| compound | space group | system | method | calculated bandgap energy [eV] |
|---|---|---|---|---|
| Al<sub>2</sub>PSb | #160 | pressurized to 3 GPa | LDA | 0.2 |